Computed values

Compound  Space group  Method  Formation energy [eV per atom]
Sr2N2F  C2/c  DFT-PBEsol  -1.6
Ag1 F4 Mg1  P2_1/c, #14  SevenNet-l3i5 (machine-learned potential)  -2.3